La5PAs4 in Immm
functional: AM05
calculated E_gap: 0.00 eV

Li3TeS3F in R3m
functional: GGA-PBEsol
incompressibility: 25 GPa

TaW4MoN6 in P-6m2, under biaxial strain of +1.5% in the (11-20) plane
functional: r²SCAN
DOS within ~0.4 eV of E_F: 0.487 states/eV per atom
E_strain: 10.56 meV atom⁻¹
average in-plane stress (tensile positive): 11.00 GPa

K4Cu2AsSb in Amm2, uniaxial [100] strain of -1%
functional: revTPSS
hole conductivity effective mass (directional harmonic mean): 1.512 m_e

Cu3AgGa2Al2Te8 in C2, -0.8% biaxial strain in the (001) plane
functional: HSE
cell volume per atom: 28.3 Å3/atom

Al3Si5N9O in Pbcm
functional: SevenNet-0 (machine-learned potential)
minimum optical phonon frequency ω_min at the Γ point (imaginary modes negative): -273.2 cm⁻¹

CdSnO2 in Pmn21, uniaxial [010] strain of -0.75%
functional: HSE06@PBE
calculated min. direct gap: 1.600 eV

CuMoF6 in R-3
functional: GGA-PBEsol
DOS within ~0.2 eV of E_F: 0.742 states/eV per atom
spin polarisation of the electronic states near the Fermi level: 100 %
largest single-site spin moment (m_max): 1.105 Bohr magnetons

Rb2GeClBr5 in I4mm
functional: GLLB-SC
conduction-band effective mass: 0.51 m_e

D022 Ni3Al
functional: GGA-PBEsol
E_f: -0.42 eV atom⁻¹
measured: Ni3Al (Pm-3m): formation enthalpy = -153.1 kJ/mol

Ba4PbO5 in I4/m
functional: SCAN+rVV10
remark: doubtful
hole conductivity effective mass (directional harmonic mean): 0.822 m_e

Sn7Se5Te2 in R-3m, strained +3.38% in shear between [0001] and [1-100]
functional: r²SCAN
mean nearest-neighbour (NN) spacing: 3.022 angstrom
minimum first-shell coordination distance d_min of Te: 3.130 angstrom
longest Te–neighbour distance in the first coordination sphere: 3.199 angstrom

C8H12S4 in P-1, under 0.5 GPa pressure
functional: HSE06+D3
cell volume per atom: 10.8 Å3/atom

Mg2Ge in P-62m
functional: MACE-MPA-0 (machine-learned potential)
total-energy difference E − E_Fm-3m: 66.90 meV atom⁻¹

Zr2VFe3 in R-3m, magnetic configuration: parallel
functional: r²SCAN
magnetization M: 0.55 μB per atom

InAlS3 in R3c, under biaxial strain of +1% in the (0001) plane
functional: GGA-PBEsol
calculated E_gap: 1.49 eV

TiV2NbO8 in P2/m, under 7.5 GPa pressure
functional: r²SCAN
cell volume per atom: 10.3 Å3/atom

KLiCrO4 in I-4, under biaxial strain of +2% in the (001) plane
functional: HSE
conduction-band effective mass: 3.63 m_e

RaAs2O6 in P-31m
functional: r²SCAN
conduction-band effective mass: 0.41 m_e

PrLi2In in Fm-3m
functional: SevenNet-l3i5 (machine-learned potential)
incompressibility: 43 GPa

C2H4N4 in P21/c, under 0.5 GPa pressure
functional: N12
hole conductivity effective mass (directional harmonic mean): 5.283 m_e

Sc5Sb4Te in Immm
functional: MACE-MPA-0 (machine-learned potential)
cell volume per atom: 25.6 Å3/atom

Au3InSb2 in Cmcm, -1% uniaxial strain along [100]
functional: N12
589 nm reflectivity: 78.42 %
refractive index at 589 nm: 1.762
extinction coefficient at 589 nm: 5.002
refractive index at 193 nm: 0.901
extinction coefficient at 193 nm: 1.863

Na4GaCl5 in C2/m, +2% biaxial strain parallel to (001), zero out-of-plane strain
functional: HSE
calculated E_gap: 4.75 eV

NaBi2TaO6 in R3, ordered R3 structure with 50% unlike-atom pairs
functional: MACE-MPA-0 (machine-learned potential)
Voigt–Reuss–Hill shear modulus: 33.71 GPa
modulus of elasticity (Hill average): 88.61 GPa
C11: 156.9 GPa
C12: 82.41 GPa
C13: 49.66 GPa
C33: 87.28 GPa

Ba4Au2SbP in P2/m, on the lattice of Ba4Au2AsP
functional: GGA-PBEsol
mean nearest-neighbour (NN) spacing: 3.213 angstrom
average distance from the Sb site to its 6 nearest neighbors: 3.302 angstrom

Sr2HfSe4 in P21/m
functional: HSE
ρ: 5.123 g/cm^3
mean nearest-neighbour (NN) spacing: 2.662 angstrom
lattice parameter a: 7.273 angstrom
b lattice parameter: 7.275 angstrom
cell parameter along the c axis: 8.615 angstrom
angle between the a and c axes of the conventional cell: 107.8 °

CuSn in P6/mmm
functional: vdW-DF-cx
remark: doubtful: it includes the strain energy of another functional's geometry
E_f: 0.04 eV atom⁻¹

Mg2AlTaO6 in R3
functional: DFT-LDA
calculated E_gap: 4.30 eV

Nb2MoWSe8 in Pm, -2% biaxial strain in the (001) plane
functional: rev-vdW-DF2
589 nm reflectivity: 41.87 %
refractive index at 589 nm: 4.477
extinction coefficient at 589 nm: 0.900
refractive index at 193 nm: 1.413
extinction coefficient at 193 nm: 2.262

HfVMo2N2 in Amm2
functional: HSE
cell volume per atom: 12.4 Å3/atom

AgTl5 in I4/mcm
functional: HSE
minimum optical phonon frequency ω_min at the Γ point (imaginary modes negative): 16.54 cm⁻¹